DFT results

Formula & Case & Theory & Remark & Result \\
\hline
monoclinic HfO2(-111) hydroxylated to 2.3 OH/nm² at terminal sites and 2.3 OH/nm² at bridging sites & reaction O-H* + HfCl4 → O-HfCl3* + HCl at a full inhibitor layer of (dimethylamino)trimethylsilane (bound by SiMe3(NMe2) + H* → SiC3H9* + C2H7N; 3.1 per nm²), less one molecule per cell,, A = 1.31 nm², P = 10 Pa & transition-state theory on rev-vdW-DF2//r2SCAN+rVV10 & not checked against measurements; from a constrained structure, not a true saddle; the reference layer relaxed to a lower form; with estimated vibrations & activation energy for reaction out of the adsorbed state from the Arrhenius equation at 250 °C 1.32 eV; log10 k_fwd (k_fwd in s⁻¹, adsorbed reactant) at 250 °C 1.0; log10 of the reactive uptake coefficient at 250 °C -0.2 \\
pristine (100) surface of TiN & reaction [C2H6N]* + Mo(cht)(CO)3 → [C2H6N]Mo(cht)(CO)2* + CO (Mo(cht)(CO)3 = tricarbonyl(cycloheptatriene)molybdenum) at a full inhibitor layer of bis(dimethylamino)dimethylsilane (bound by SiMe2(NMe2)2 → SiC4H12N* + C2H6N*; 1.1 per nm²), less one molecule per cell,, A = 1.78 nm², P = 10 Pa & transition-state theory on rev-vdW-DF2//r2SCAN+rVV10 & not checked against measurements; a spectator ligand has slipped on or left its metal; an unconfirmed saddle; other bonds change too; with estimated vibrations & common logarithm of the net per-site reaction rate in s⁻¹ at 150 °C, competition from other reactions ignored -18.7; common logarithm of the net per-site reaction rate in s⁻¹ at 250 °C, competition from other reactions ignored -13.3; common logarithm of the net per-site reaction rate in s⁻¹ at 350 °C, competition from other reactions ignored -11.6 \\
OH-terminated amorphous SiO2 (4.1 OH nm⁻²) & tris(tert-butoxy)(hydroxy)silane adsorbed on a full inhibitor layer of (dimethylamino)trimethylsilane (bound by SiMe3(NMe2) + H* → SiC3H9* + C2H7N; 2.8 per nm²), less one molecule per cell,, 1.45 nm² of surface per supercell & HSE06-D3(BJ)//r2SCAN+rVV10 & not checked against measurements; one patch of a glass that a learned potential made; the slab has a lower form & molecular adsorption energy (negative if bound) -1.00 eV \\
clean Ru(0001) & reaction Ru(acac)3 → Ru(acac)2* + acac* (Ru(acac)3 = tris(acetylacetonato)ruthenium), 1.57 nm² of surface per supercell & optB88-vdW//r2SCAN+rVV10 & r2SCAN+rVV10 missed its lab check on barriers; a higher saddle may lie on the way & TS energy relative to separated reactants -2.91 eV \\
clean Cu(111) & HfCl4 adsorbed on a full inhibitor layer of imidazole (bound by imidazole → C3H3N2* + ½ H2; 6.1 per nm²), less one molecule per cell,, 1.48 nm² of surface per supercell & transition-state theory on r2SCAN+rVV10 & not checked against measurements; with estimated vibrations & Arrhenius desorption activation energy of the intact molecule at 250 °C 0.81 eV; base-10 logarithm of the Arrhenius A factor for non-dissociative desorption in s⁻¹ at 250 °C 16.8; log10 of the molecular desorption rate constant in s⁻¹ at 150 °C 7.2; log10 of the molecular desorption rate constant in s⁻¹ at 250 °C 9.1; log10 of the molecular desorption rate constant in s⁻¹ at 350 °C 10.3 \\
clean W(110) & reaction MoO2Cl2 → MoO2Cl2* (between the inhibitors) at a full inhibitor layer of butanethiol (bound by BuSH → C4H9S* + ½ H2; 6.1 per nm²), less one molecule per cell,, 1.48 nm² of surface per supercell & optB88-vdW//r2SCAN+rVV10 & not checked against measurements; the inhibitors move aside, over an unknown barrier; the reference layer relaxed to a lower form; the top may be a constrained point on the way into the layer & TS energy relative to separated reactants -0.80 eV \\
bare Mo(110) & reaction C5H9O* → C4H9* + CO* at a full inhibitor layer of pivalic acid (bound by tBuCOOH → C5H9O* + O* + ½ H2; 2.6 per nm²), 1.54 nm² cell & transition-state theory on optB88-vdW//r2SCAN+rVV10 & r2SCAN+rVV10 missed its lab check on layers' densities and losses; the products may lie far above their lowest places; with estimated vibrations & log10(k_rev/s⁻¹) at 250 °C 11.9 \\
Si(100)-(2×1), with one H on each dimer atom, carrying the product of Mo(MeCp)(CO)2(NO) → Mo(MeCp)(CO)(NO)* + CO & H2 adsorbed, 1.18 nm² of surface per supercell & r2SCAN+rVV10 & - & μ_cell(after adsorption) − μ_cell(before adsorption), positive for the positive end outward -0.05 e Å; adsorption-energy ZPE correction 0.03 eV; harmonic-limit adsorption entropy at 250 °C, 1 bar -55 J/(mol K) \\
model native oxide of W: a-WO3, 4.1 OH nm⁻² & reaction Ru(chd)(CO)3 → Ru(chd)(CO)2* + CO (Ru(chd)(CO)3 = tricarbonyl(1,3-cyclohexadiene)ruthenium), A = 1.46 nm², P = 10 Pa & transition-state theory on optB88-vdW//r2SCAN+rVV10 & r2SCAN+rVV10 missed its lab check on sticking probabilities; a lower path may exist; one patch of a glass that a learned potential made & common logarithm of the net per-site reaction rate in s⁻¹ at 150 °C, competition from other reactions ignored -9.0; common logarithm of the net per-site reaction rate in s⁻¹ at 250 °C, competition from other reactions ignored -7.2; common logarithm of the net per-site reaction rate in s⁻¹ at 350 °C, competition from other reactions ignored -6.0; common logarithm of the net per-site reaction rate in s⁻¹ at 450 °C, competition from other reactions ignored -5.1 \\
clean amorphous Al2O3 & reaction HfCl4 → HfCl3* + Cl* at a full inhibitor layer of aniline (bound by aniline → C6H6N* + H*; 2.7 per nm²), A = 1.11 nm², P = 10 Pa & transition-state theory on optB88-vdW//r2SCAN+rVV10 & not checked against measurements; one patch of a glass that a learned potential made; other bonds change too; the product can fall back, so it assumes a further step that takes 1 s; with estimated vibrations & common logarithm of the net per-site reaction rate in s⁻¹ at 150 °C, competition from other reactions ignored -13.2; common logarithm of the net per-site reaction rate in s⁻¹ at 250 °C, competition from other reactions ignored -12.4; common logarithm of the net per-site reaction rate in s⁻¹ at 350 °C, competition from other reactions ignored -12.6 \\
monoclinic ZrO2(-111), hydroxylated (4.5 bridging OH per nm²) & tetrakis(dimethylamido)zirconium adsorbed on a full inhibitor layer of aniline (bound by aniline + OH* → C6H6N* + H2O; 2.3 per nm²), less one molecule per cell,, 1.33 nm² of surface per supercell & optB88-vdW//r2SCAN+rVV10 & not checked against measurements & molecular adsorption energy (negative if bound) -2.07 eV \\
disordered RuO2 layer on Ru(0001), with 3.8 OH per nm² (a model of ruthenium's native oxide), carrying the product of O-H* + RuO4 → O-RuO3(OH)* & H2 adsorbed, A = 1.57 nm², P = 10 Pa & transition-state theory on optB88-vdW//r2SCAN+rVV10 & not checked against measurements; its electronic state is in doubt; one patch of a glass that a learned potential made; the reference surface relaxed to a lower form & log10 θeq of the intact molecule at 250 °C, neglecting reactions -10.9 \\
hydroxylated rutile SnO2(110), with 4.7 terminal OH and 4.7 bridging OH per nm² & reaction C3H9OSi* + H* → C3H10OSi at a full inhibitor layer of (dimethylamino)trimethylsilane (bound by SiMe3(NMe2) + H* → SiC3H9* + C2H7N; 2.3 per nm²), 1.29 nm² cell & rev-vdW-DF2//r2SCAN+rVV10 & r2SCAN+rVV10 missed its lab check on layers' densities and losses; sensitive to the slab's thickness & energy change of reaction, with the products still adsorbed 0.28 eV; ΔE_rxn (separated products) 2.20 eV; energy of desorption of the volatile product 1.92 eV \\
wurtzite CoO(0001) with 5.7 bridging OH per nm² (a model of cobalt's native oxide), carrying the product of O-H* + RuCpEt(CO)2 → O-RuEt(CO)2* + CpH & reaction RuEt(CO)2* + H2 → RuH(CO)2* + C2H6, A = 1.40 nm², P = 10 Pa & transition-state theory on optB88-vdW//r2SCAN+rVV10 & not checked against measurements; a higher saddle may lie on the way; this method nearly closes the oxide's gap & common logarithm of the net per-site reaction rate in s⁻¹ at 150 °C, competition from other reactions ignored -8.9; common logarithm of the net per-site reaction rate in s⁻¹ at 250 °C, competition from other reactions ignored -6.7; common logarithm of the net per-site reaction rate in s⁻¹ at 350 °C, competition from other reactions ignored -5.2; common logarithm of the net per-site reaction rate in s⁻¹ at 450 °C, competition from other reactions ignored -4.2 \\
bare Cu(111) versus methylated amorphous SiO2 (a model of SiOCH), with 2.8 Si-CH3 and 1.4 OH per nm² & initial uptake of dicarbonyl(cyclopentadienyl)(ethyl)ruthenium with no inhibitor, precursor at 10 Pa & transition-state theory on optB88-vdW//r2SCAN+rVV10 (no better than guessing on published processes) & r2SCAN+rVV10 missed its lab check on sticking probabilities; first steps on ideal surfaces, not a film's selectivity; one patch of a glass that a learned potential made; the limits are for a further step that takes 1 s or no time; the slab may have a lower form; this approach missed its lab check on selectivity; uptake on Cu(111) may be too low & lower bound on log10 of the ratio of uptake rates, Cu(111) to SiOCH, at 150 °C 4.9; lower bound on log10 of the ratio of uptake rates, Cu(111) to SiOCH, at 250 °C 2.9; lower bound on log10 of the ratio of uptake rates, Cu(111) to SiOCH, at 350 °C 0.2 \\
clean Pt(111) & reaction MoCl5 → MoCl4* + Cl* at a full inhibitor layer of butylphosphonic acid (bound by BuPO3H2 → PC4H10O3* + ½ H2; 4.8 per nm²), less one molecule per cell,, 1.67 nm² of surface per supercell & r2SCAN+rVV10 & not checked against measurements; the reference layer relaxed to a lower form & TS energy relative to separated reactants -1.42 eV; activation energy from the adsorbed state 0.63 eV; shift of the transition-state energy by the inhibitor, inhibited less uninhibited surface, each at its best site 1.68 eV; E(adsorbed products) − E(separated reactants) -2.26 eV \\